Relaxed structures from a DFT study of the reaction Al(CH3CH(CH2)CH3)3* → Al(CH3CH(CH2)CH3)2* + CH3CH(CH2)CH3* on Al-terminated RuAl(100) precovered with 6.2 CO per nm²

They can include metastable forms and reference structures, such as a clean host or a free molecule. Learned potentials proposed many of the starting structures, and made any amorphous part.

A slab (Al72C10O10Ru54), relaxed in rev-vdW-DF2 with the first 72 atoms held:
146
Lattice="12.6974 0 0 0 12.6974 0 0 0 30" pbc="T T F"
Al 0 0 6
Al 4.233 0 6
Al 8.465 0 6
Al 2.116 2.116 6
Al 6.349 2.116 6
Al 10.581 2.116 6
Al 0 4.233 6
Al 4.233 4.233 6
Al 8.465 4.233 6
Al 2.116 6.349 6
Al 6.349 6.349 6
Al 10.581 6.349 6
Al 0 8.465 6
Al 4.233 8.465 6
Al 8.465 8.465 6
Al 2.116 10.581 6
Al 6.349 10.581 6
Al 10.581 10.581 6
Ru 2.116 0 7.496
Ru 6.349 0 7.496
Ru 10.581 0 7.496
Ru 0 2.116 7.496
Ru 4.233 2.116 7.496
Ru 8.465 2.116 7.496
Ru 2.116 4.233 7.496
Ru 6.349 4.233 7.496
Ru 10.581 4.233 7.496
Ru 0 6.349 7.496
Ru 4.233 6.349 7.496
Ru 8.465 6.349 7.496
Ru 2.116 8.465 7.496
Ru 6.349 8.465 7.496
Ru 10.581 8.465 7.496
Ru 0 10.581 7.496
Ru 4.233 10.581 7.496
Ru 8.465 10.581 7.496
Al 0 0 8.993
Al 4.233 0 8.993
Al 8.465 0 8.993
Al 2.116 2.116 8.993
Al 6.349 2.116 8.993
Al 10.581 2.116 8.993
Al 0 4.233 8.993
Al 4.233 4.233 8.993
Al 8.465 4.233 8.993
Al 2.116 6.349 8.993
Al 6.349 6.349 8.993
Al 10.581 6.349 8.993
Al 0 8.465 8.993
Al 4.233 8.465 8.993
Al 8.465 8.465 8.993
Al 2.116 10.581 8.993
Al 6.349 10.581 8.993
Al 10.581 10.581 8.993
Ru 2.116 0 10.489
Ru 6.349 0 10.489
Ru 10.581 0 10.489
Ru 0 2.116 10.489
Ru 4.233 2.116 10.489
Ru 8.465 2.116 10.489
Ru 2.116 4.233 10.489
Ru 6.349 4.233 10.489
Ru 10.581 4.233 10.489
Ru 0 6.349 10.489
Ru 4.233 6.349 10.489
Ru 8.465 6.349 10.489
Ru 2.116 8.465 10.489
Ru 6.349 8.465 10.489
Ru 10.581 8.465 10.489
Ru 0 10.581 10.489
Ru 4.233 10.581 10.489
Ru 8.465 10.581 10.489
Al 2.133 2.135 11.928
Al 8.457 8.475 11.936
Al 4.241 12.692 11.945
Al 12.646 12.686 11.947
Al 8.475 0.01 11.981
Al 6.382 2.129 11.988
Al 10.571 2.096 11.978
Al 0.019 4.249 11.966
Al 8.446 4.222 11.986
Al 4.249 4.27 11.984
Al 2.125 6.346 11.997
Al 6.32 6.344 11.988
Al 10.586 6.338 11.952
Al 0.006 8.454 11.96
Al 4.231 8.459 11.992
Al 2.126 10.541 11.96
Al 6.334 10.596 11.977
Al 10.572 10.587 11.962
Ru 4.227 2.137 13.44
Ru 10.589 4.197 13.419
Ru 2.057 12.677 13.351
Ru 0.071 2.118 13.456
Ru 8.442 6.407 13.451
Ru 12.68 6.367 13.518
Ru 10.575 8.425 13.518
Ru 8.44 10.539 13.473
Ru 4.232 10.616 13.514
Ru 12.696 10.563 13.46
Ru 6.338 0.047 13.553
Ru 10.597 0.044 13.578
Ru 2.123 4.205 13.558
Ru 6.385 4.213 13.605
Ru 4.239 6.352 13.553
Ru 2.104 8.477 13.561
Ru 6.347 8.498 13.57
Ru 8.475 2.146 13.995
Al 10.599 10.558 14.742
Al 8.516 12.487 14.812
Al 4.029 0.049 14.854
Al 2.178 2.032 14.879
Al 4.231 4.235 14.879
Al 0.047 4.25 14.902
Al 8.54 4.508 14.935
Al 2.112 6.344 14.866
Al 10.55 6.295 14.867
Al 6.346 6.372 14.881
Al 4.219 8.483 14.876
Al 8.469 8.462 14.879
Al 12.683 8.479 14.877
Al 2.115 10.598 14.912
Al 0.014 12.681 14.909
Al 6.11 2.111 14.991
Al 10.857 2.173 14.964
Al 6.316 10.586 14.971
C 10.888 4.085 15.59
C 1.833 12.424 15.64
C 6.277 12.491 15.601
C 8.526 2.166 15.858
O 2.768 0.714 16.178
O 9.935 4.978 16.21
O 6.096 0.814 16.424
C 4.218 4.019 16.89
C 2.015 6.265 16.889
C 6.448 6.304 16.897
C 8.672 8.527 16.888
C 4.203 8.618 16.897
C 12.531 8.58 16.888
O 8.54 2.182 17.044
O 4.227 3.897 18.033
O 1.979 6.244 18.039
O 6.483 6.261 18.047
O 8.78 8.524 18.033
O 12.459 8.636 18.034
O 4.186 8.665 18.046
